Task: estimate the GGA-PBEsol result for Ir_W at a ⟨100⟩-type edge dislocation in tungsten [Im3̄m] (slip vector ⟨100⟩ on (011), line sense along ⟨011⟩, one defect per 8.9 Å of dislocation length).
Answer: dNN(Ir) at the dislocation core 2.56 Å, net charge of Ir at the dislocation core from Löwdin population analysis 0.30 e, distance r from the core center, most stable site 1.7 Å and percentage excess in Voronoi volume at its preferred site in the pristine core -5.7 %

Task: estimate the r²SCAN result for Ir_i in amorphous GeSe (charge state +2, averaged over the lowest-energy site in each cell) (remark: this method missed its lab check; a learned potential made the glass; charge or spin leaves the guest in some cells).
Answer: distance between Ir and the closest atom 2.38 Å

Task: estimate the r²SCAN result for Ir_i in amorphous InGaZnO₄ (charge state +3, averaged over the lowest-energy site in each cell) (remark: this method missed its lab check; a learned potential made the glass; charge or spin leaves the guest in some cells).
Answer: distance between Ir and the closest atom 2.00 Å